crystal  system  method  result
gaseous SnH(OMe)3  name: hydridotrimethoxotin  ωB97M-V//ωB97X-D3(BJ)  positive-ion energy change on relaxing from the neutral's geometry -0.76 eV
gaseous OsO2F2  name: difluorodioxoosmium  ωB97M-V//ωB97X-D3(BJ)  positive-ion energy change on relaxing from the neutral's geometry -0.42 eV; energy of the optimised anion relative to the vertically formed anion -0.75 eV